Simulation summary

Q: What does r²SCAN give for the (100) tetragonal K<sub>2</sub>NiCl<sub>4</sub> surface (No. 139) (11.8 Å thick film)?
A: The magnetic moment is 0.29 μB per atom.